DFT results

In5GaAl2P6Sb2 in Fmm2, no. 42 was studied in DFT (LDA) (remark: doubtful: it includes the strain energy of another functional's geometry), where its energy of mixing from Ga3AlP3Sb and In3AlP3Sb in the Pmm2 structure equals 1.449 meV/atom.